First-principles data

Task: estimate the DD-RSH-CAM result for interstitial Pt in GeAsSe (Pnna) (remark: this charge state isn't settled).
Answer: d_min(Pt–As), q = +4 2.42 Å, d_min(Pt–As), q = +2 2.38 Å, d_min(Pt–As), q = +1 2.39 Å, d_min(Pt–As), q = 0 2.37 Å and d_min(Pt–As), q = -2 2.37 Å